When defect complex of an oxygen vacancy and an added sulfur atom near the a-SiO2/a-InGaZnO4 heterointerface (model 2) (distance from interface 1 into the amorphous InGaZnO4: 6.6 Å) is calculated with r²SCAN (remark: one site in one model; a nearby site is lower; a lower state of another sort isn't counted; a lower structure may be missing; not checked against measurements), the binding energy of S relative to a free S atom (positive if bound), charge state +2 before and after binding is 3.67 eV, the E_b(S) at E_F = E_V of a-InGaZnO4 (vs. free S atom, E_b > 0 means bound) is 3.67 eV and the dissociation energy for release of a free S atom, E_F at midgap of a-InGaZnO4 is 4.06 eV.